Calculated properties

| Compound | Symmetry | Method | Formation energy [eV per atom] |
|---|---|---|---|
| AgLaLi$_{2}$I$_{6}$ | P$\bar{3}$m1 | PET-MAD-S 1.6 (machine-learned potential) | -1.34 |
| SnAl$_{2}$I$_{6}$ | R3 | rVV10 | -0.90 |
| CaYAuAg | F-43m | MACE-MPA-0 (machine-learned potential) | -0.57 |
| Zn$_{2}$MgO$_{3}$ | Immm | MACE-MPA-0 (machine-learned potential) | -1.64 |